monoclinic HfO2 (P21/c), S on O's site next to interstitial N, charge -3, on the O site with 3 Hf at 2.04 to 2.14 Å, atom: S with 3 Hf at 2.32 to 2.51 Å and 6 O at 2.66 to 2.95 Å, part of the defect by DFT-r2SCAN => ground-state q_Bader(S) -1.11 e